Calculated properties

formula & system & functional & remark & result \\
\hline
V_O–H complex near the a-SiO2/a-InGaZnO4 interface & within non-crystalline InGaZnO4, 3.1 Å from interface no. 2 & r2SCAN & one site in one model; a lower structure may be missing; the passivant doesn't stay bonded at the defect; its depth differs with its charge; not checked against measurements & energy released on binding a free H atom, with the defect in charge state +2 both before and after 2.63 eV \\
B on Si's site with added H near the interface of SiO2 on Si(001) & 7.8 Å into the Si from interface 1 & r2SCAN & one site in one model; not checked against measurements & energy released on binding a free H atom, with the defect in charge state -1 both before and after 1.17 eV; dissociation energy to release a free H atom with the Fermi level at the VBM of Si (positive if bound) 2.19 eV; H detachment energy to a free atom (electron chemical potential at Si midgap, positive if bound) 1.81 eV; H detachment energy to a free atom (electron chemical potential at the Si conduction band bottom, positive if bound) 1.44 eV \\
C on N's site with added H near the interface of Al2O3 on GaN(0001) & 1.5 Å from the Al2O3/Ga-face GaN(0001) interface (interface 1), on the GaN side & HSE06 & one site in one model; includes a wider rearrangement of the stack; its depth differs with its charge; not checked against measurements & energy released on binding a free H atom, with the defect in charge state +4 both before and after 3.32 eV; energy released on binding a free H atom, with the defect in charge state +3 both before and after 2.69 eV; energy released on binding a free H atom, with the defect in charge state +2 both before and after 2.70 eV \\